Calculated properties

HfTiN2 in P4/mmm, (110) surface, 6.5 Å film
functional: LDA
average DOS within approximately ±0.2 eV of the Fermi level: 0.441 states/eV per atom